Crystal, Symmetry, Case, Theory, Result
K3IrO4, I4/mmm, -, hybrid DFT (HSE06), theoretical minimum vertical gap between the valence and conduction bands 1.57 eV
Co3TiZr3, "C2/m, no. 12", -, DFT (r2SCAN), g(EF) 0.71 per eV per atom
CuNi4Sb, "C2/m, no. 12", -, DFT (r2SCAN), C46 -0.9 GPa
Cs2Sb, "Pnma, no. 62", 121Sb Mössbauer spectrum, r²SCAN+rVV10, average isomer shift relative to InSb 0.33 mm/s
NpRb2I4Br2, "C2/m, no. 12", -, r²SCAN+U, atomic volume 43.5 Å^3/atom
PdCuY2O6, "P21/c, no. 14", -, r²SCAN+U, mean combined spin moment of each Cu atom and the polarization it induces 1 μB
LiNO2·H2O, "P21/c, no. 14", -, r²SCAN+rVV10, band-gap shift per unit pressure 18.2 meV/GPa; theoretical band-gap deformation potential dE_g/d ln V -0.37 eV; theoretical derivative of the smallest direct gap with respect to ln V -0.80 eV; bulk modulus −V(∂P/∂V) 20.1 GPa
C28H24O4, P-1, -, r²SCAN+rVV10, Bader volume averaged over C sites 10.2 Å^3; Bader volume averaged over H sites 6.4 Å^3; Bader volume averaged over O sites 16.5 Å^3
C17H13BrN4O2, P-1, -, r²SCAN+rVV10, energy above the convex hull 242 meV atom⁻¹; crystal binding energy relative to isolated atoms 5.19 eV per atom; ρ 1.77 g/cm3
Ag2MnSiSe4, I-42m, -, r²SCAN+rVV10, Bader volume averaged over Ag sites 23.1 Å^3; Bader volume averaged over Mn sites 15.8 Å^3; Bader volume averaged over Si sites 8.8 Å^3; Bader volume averaged over Se sites 31.2 Å^3
ZrPr2S5, "Pnma, no. 62", -, DFT (r2SCAN), electric field gradient Vzz at Zr -5.13 ×10²¹ V/m²; EFG asymmetry (Zr) 0.90; magnitude of e²qQ/h at the Zr site 21.8 MHz; highest-frequency Zr NQR line 5.87 MHz
Zn4Au3RhLa2, "P-4m2, no. 115", -, DFT (r2SCAN), nearest-neighbour bond length d(Au–Zn) 2.54 Å; nearest-neighbour bond length d(Rh–Zn) 2.54 Å; nearest-neighbour bond length d(La–Zn) 3.27 Å